Calculated properties

| formula | space group | theory | remark | net magnetic moment [μB per atom] |
|---|---|---|---|---|
| hexagonal Li1 O4 Ti5 | P6_3/mmc | r2SCAN+rVV10 | - | 0.00 |
| hexagonal diindium sulfide | P6_3/mmc | r2SCAN+rVV10 | - | 0.00 |
| Rh2Hg5As4 | P4/mnc | r2SCAN+rVV10 | - | 0.00 |
| W5Re2C7 | Amm2 | r2SCAN | - | 0.00 |
| rhombohedral In2 N1 Ti3 | R3m | r2SCAN | the magnetic order is undecided | 0.00 |
| RbHf6N7 | R3m | r2SCAN | - | 0.00 |
| C11b TaNi2 | - | r2SCAN | - | 0.00 |
| trigonal K2 N3 O3 Zr4 | P-3m1 | r2SCAN | - | 0.00 |
| tetragonal Na1 S4 Si1 Sr4 | P-42m | r2SCAN | - | 0.00 |
| BaLuYSn2Se | Pmmn | r2SCAN+rVV10 | - | 0.00 |
| cubic Ag3 Ca1 O12 Ti4 | Im-3 | r2SCAN | - | 0.00 |
| B33 HfPt | Cmcm | r2SCAN | - | 0.00 |
| trigonal B2 Cs1 Nb6 O11 | P-3m1 | r2SCAN | - | 0.00 |
| orthorhombic Al1 Ge1 Si1 Y2 | Imm2 | r2SCAN | - | 0.00 |
| triclinic Ca1 Li1 Lu31 O46 | P1 | r2SCAN | - | 0.00 |
| cubic caesium hexafluorogermanate | Fm-3m | r2SCAN+rVV10 | - | 0.00 |